{"formula": "ordered Hf0.5Zr0.5O2", "sg": "P-1", "case": "Ti interstitial defect (Ti_{i}), an ordered alloy", "xc": "HSE06", "nearest-neighbour Ti–O distance, charge state +4 [Å]": 1.81, "nearest-neighbour Ti–O distance, charge state +3 [Å]": 1.89, "nearest-neighbour Ti–O distance, charge state +2 [Å]": 1.92, "nearest-neighbour Ti–O distance, charge state +1 [Å]": 2.01, "nearest-neighbour Ti–O distance, charge state 0 [Å]": 2.03}
{"formula": "t-hafnium oxide", "case": "Ti interstitial defect (Ti_{i})", "xc": "DD-RSH-CAM", "nearest-neighbour Ti–O distance, charge state +4 [Å]": 1.89, "nearest-neighbour Ti–O distance, charge state +3 [Å]": 1.91, "nearest-neighbour Ti–O distance, charge state +2 [Å]": 2.09, "nearest-neighbour Ti–O distance, charge state +1 [Å]": 2.14, "nearest-neighbour Ti–O distance, charge state 0 [Å]": 2.15}